Computed values

Compound	System	Theory	Remark	Isotropic ²⁷Al hyperfine coupling a [MHz]	Axial ²⁷Al hyperfine coupling b (A∥ = a + 2b) [MHz]
wurtzite AlN	Fe$_\text{Al}$, charge -1, spin 2, about Cs symmetry, nucleus: Al with 4 N at 1.84 to 1.91 Å, 3.13 Å from the atom with the most spin, mean of 2 alike	DD-PBE0 on HSE06 geometries	the isotropic part lacks core polarization	1.58	0.59
corundum (Al$_2$O$_3$)	(Hf$_\text{Al}$–Hf$_\text{Al}$) defect complex, charge 0, spin 1, about Ci symmetry, nucleus: Al with 6 O at 1.77 to 2.03 Å, 3.32 Å from the atom with the most spin, mean of 2 alike	DD-PBE0 on HSE06 geometries	the ground state is unsure; the isotropic part lacks core polarization	13.9	0.92